ZnInGaO$_4$ in R3m, #160, Mn$_\text{i}$, chemical potentials referenced to the elemental phases
functional: rev-vdW-DF2 with HSE06 band edges
remark: a lower state may be missing; an unsure finite-size correction; the guest may have taken a host atom's site; not checked against measurements
ΔH$_f$ (E$_F$ = E$_{VBM}$ + E$_g$/2): -0.60 eV
most stable charge state with the Fermi level at midgap: 3 e